First-principles data

r²SCAN run on BaSr3P2Br2 in Cm finished: net magnetic moment μ = 0.00 Bohr magnetons per atom